Simulation summary

Q: What does r2SCAN, harmonic give for LuAl in Pm-3m?
A: The softest optical mode frequency at the Γ point (r2SCAN, negative for an unstable mode) is 243 cm⁻¹, the highest zone-centre mode frequency from r²SCAN, neglecting LO–TO splitting is 243 cm⁻¹, the lowest cell-doubling phonon frequency (r2SCAN, negative if imaginary) is 38 cm⁻¹, the softest unstable phonon frequency calculated with the r2SCAN functional (negative, or 0 if there is none) is 0 cm⁻¹, the r²SCAN maximum phonon frequency ω_max is 272 cm⁻¹ and the mean phonon wavenumber at the r²SCAN level is 165 cm⁻¹.

Q: What does r2SCAN, harmonic give for RhPtBe4 in F222?
A: The softest optical mode frequency at the Γ point (r2SCAN, negative for an unstable mode) is 147 cm⁻¹, the highest zone-centre mode frequency from r²SCAN, neglecting LO–TO splitting is 554 cm⁻¹, the lowest cell-doubling phonon frequency (r2SCAN, negative if imaginary) is 94 cm⁻¹, the softest unstable phonon frequency calculated with the r2SCAN functional (negative, or 0 if there is none) is 0 cm⁻¹, the r²SCAN maximum phonon frequency ω_max is 576 cm⁻¹ and the mean phonon wavenumber at the r²SCAN level is 338 cm⁻¹.